DFT results

With r²SCAN+rVV10, we obtain for an m-HfO₂ (010) slab in vacuum (P21/c, 6 cation layers) (each surface carrying 2 added H₂O per 26 Å²) (remark: not checked against measurements) an avg. cation Bader charge, cation layer no. 1 from surface, avg. of both faces of 2.67 e, an avg. cation Bader charge, cation layer no. 2 from surface, avg. of both faces of 2.65 e and an avg. cation Bader charge, cation layer no. 3 from surface, avg. of both faces of 2.65 e.
Calculations on a-Ga-Zn-O (Ga:Zn = 2:1) containing an O_i defect (peroxide-type site, coordination in charge state 0: O_a (Ga 1.89 Å, Zn 2.22 Å), O_b (Ga 1.86 Å, Zn 2.05 Å)) with HISS (remark: a learned potential made the glass; not checked against measurements, and a related check on crystals missed; a single hole may be bound too weakly; one site in one model) yield a transition level ε(0/-) measured down from the CBM of 1.59 eV, a transition level ε(-/2-) measured down from the CBM of 2.43 eV, a transition level ε(0/-) measured from the VBM of 2.68 eV and a transition level ε(-/2-) measured from the VBM of 1.84 eV.
Calculations on an O atom (neighbours Ga at 1.88 Å (which has 5 O), Zn at 1.96 Å (4 O), Zn at 2.02 Å (4 O), In at 2.23 Å (6 O)) in amorphous InGaZnO4 (cooled at 3 K/ps) (defect-free, quenched sample 1) with LAK ΔSCF on r²SCAN geometries (remark: not checked against measurements; a learned potential made the glass) yield a ΔEB(O 1s) with respect to the pristine-film O average of 0.47 eV.
With r²SCAN+rVV10, we obtain for a C atom (in a molecule with no bond to the surface; bonded to 3 H and C) of intact adsorbed MeCHO on amorphous SiO2 with 4.1 OH per nm² (coverage 0.69 per nm²) (remark: one small patch, and a learned potential made the glass; the surface is metastable, as it has a lower form; at best metastable, as a reacted form is lower) a smallest bond length d(C–H) of 1.09 Å, a max. C-H bond distance of 1.10 Å, a C-C bond distance of 1.48 Å and a Δz above the uppermost heavy atom of the adsorbate-free surface of -0.7 Å.
With unimolecular rate theory on ωB97M-V//PBE0-D3(BJ), we obtain for gaseous H2O (10 Pa in 100 Pa of N2) (remark: this method missed its lab check on main-group rates) an upper bound on the total one-step unimolecular decomposition rate constant, as log10(k/s⁻¹), at 100 °C of -59.8, an upper bound on the total one-step unimolecular decomposition rate constant, as log10(k/s⁻¹), at 200 °C of -45.4, an upper bound on the total one-step unimolecular decomposition rate constant, as log10(k/s⁻¹), at 300 °C of -36.0 and an upper bound on the total one-step unimolecular decomposition rate constant, as log10(k/s⁻¹), at 400 °C of -29.4.
With HSE06+rVV10 on r²SCAN+rVV10 geometries, we obtain for Bi adatom on free-standing graphene with a 21.8° tilt grain boundary of pentagon-heptagon pairs (remark: not checked against measurements; assumes that the spin changes freely) a cross-layer diffusion barrier starting at the landing site of 10.74 eV.
Calculations on a slab model of the orthorhombic Pca21 Hf₀.₅Zr₀.₅O₂ (001) surface (free-standing, 6 cation layers) (polar axis c, Hf and Zr in alternate planes, 1×2 cell, with 2 × (OH⁻ added on the positive face and H⁺ added on the negative face), doped with 1 Ti for Hf per 53 Å² cell, dopants in the outermost cation layer at the polarization's positive face) with PBEsol on r²SCAN+rVV10 geometries (remark: not checked against measurements; sensitive to the arrangement of H) yield a vacuum-level step change ΔΔE_vac (doped minus undoped, positive minus negative side of the polarisation) of -0.09 eV.
With B2GP-PLYP-D3(BJ)//ωB97X-D3(BJ), we obtain for the gas-phase dissociation TiBr3 → TiBr2 + Br (remark: not checked against measurements) a dissociation energy at 0 K of 3.81 eV.
With r²SCAN with a full core hole, we obtain for an O atom (neighbours Ga at 1.82 Å (which has 4 O), In at 2.07 Å (5 O), In at 2.09 Å (6 O)) in amorphous In-Ga-Zn oxide (In:Ga:Zn = 3:1:1) (defect-free, quenched sample 4, 1 eV broadening, energy scale calibrated to ZnO's measured peak) (remark: not checked against measurements; a learned potential made the glass) an O K-edge absorption cross section at the 1st of 4 peaks of 1.04 Mb, an O K-edge XANES peak height (absolute cross section, 2nd of 4 peaks) of 0.81 Mb, an oxygen K-edge X-ray absorption cross section at peak 3 of 4 of 0.66 Mb and an O K-edge XAS intensity at the top of peak 4 of 4 (as a cross section) of 0.41 Mb.
Calculations on the aqueous oxidation of the Ge-H bond of GeH(GeH3)2-H (a cluster model of germanium) by H2SO5 (3 further explicit waters, etchant at 1 mol/L, its parts already together, one-step oxidation) with ωB97M-V/SMD//B3LYP-D4 (remark: this method missed its lab check) yield a free energy of the pre-reaction complex with respect to the isolated reactants at 25 °C of 25.9 kJ/mol and a Gibbs energy ΔG of the post-reactive complex relative to the reactants at infinite separation (25 °C) of -368.3 kJ/mol.
With PBE0-D3(BJ)//ωB97X-D3(BJ), we obtain for the gas-phase dissociation GeCl3(OMe) → GeCl3 + OCH3 (remark: not checked against measurements) a dissociation energy at 0 K of 3.40 eV.
Calculations on hexagonal CaCu₅ (space group P6/mmm) (structure optimized with r2SCAN) with LAK yield a ⟨vF⟩ of 8.38 ×10⁵ m/s.
Calculations on an F atom (bonded to Al; accepting 2 H bonds from O) of intact adsorbed AlMe2F on hydroxylated α-Al2O3(0001), with 15.3 bridging OH per nm² (coverage 0.73 per nm²) with r²SCAN+rVV10 yield a length of the F–Al bond of 1.72 Å, a shortest H-bond length H···A (accepted from O) of 1.75 Å and a Δz above the uppermost heavy atom of the adsorbate-free surface of 2.2 Å.
With PBE0-D3(BJ)//ωB97X-D3(BJ), we obtain for the gas-phase dissociative ionization e⁻ + AlCl2(StBu) → AlCl2⁺ + StBu + 2 e⁻ (remark: not checked against measurements) a thermochemical reaction threshold ΔE(0 K) of 11.67 eV.
With ωB97X-D3(BJ), we obtain for gaseous ZrMe⁺ (triplet, cation of: methylzirconium) a zero-point energy EZP of 0.888 eV, a lowest vibrational frequency in the harmonic approximation of 329 1/cm and a maximum harmonic vibrational wavenumber of 3105 1/cm.
Calculations on oxygen interstitial in the subsurface region of tetragonal WSi₂(112) (Si-terminated) (weakest-bound O at 9.7 atoms/nm² (8/cell), most stable site at 2.15–4.3 Å depth, others still adsorbed) with RPBE on rescaled rev-vdW-DF2 geometries (remark: the same calculation in rev-vdW-DF2 missed its lab check on pure metals; the layer reconstructs the surface, and other reconstructions may be lower) yield an energy difference ΔE with respect to O at the surface adsorption site of 4.41 eV.